According to r2SCAN+rVV10, Cu2ZrTe3 in C2/m has a B0 of 48 GPa.